Computed values

| compound | system | theory | ionization potential [eV] |
|---|---|---|---|
| Bi2GeTe4 | free-standing 2D crystal | GGA-PBE | 5.20 |